Calculated properties

compound  symmetry  system  functional  remark  result
NbAl3 (niobium trialuminide)  I4/mmm  D022 structure, [100] tensile loading, all other stress components relaxed to zero  r²SCAN  past the first instability in r2SCAN  volumetric strain at a tensile strain of 15% 8.8 %; volumetric strain at a tensile strain of 15.7% 9.0 %; volumetric strain at a tensile strain of 16.2% 9.1 %; volumetric strain at a tensile strain of 16.9% 9.1 %; volumetric strain at a tensile strain of 17.5% 8.3 %
Ru (ruthenium)  P63/mmc  ordered substitutional alloy with Zr occupying 1/16 of the Ru sites, cell formula Ru15Zr, SG P-6m2, charge 0, tensile axis [0001], other σ_ij = 0  r²SCAN  run without spin, though a magnetic state lies lower at the highest stress  volumetric strain at a tensile strain of 11.2% 6.5 %; volumetric strain at a tensile strain of 12.5% 7.2 %; volumetric strain at a tensile strain of 15% 8.6 %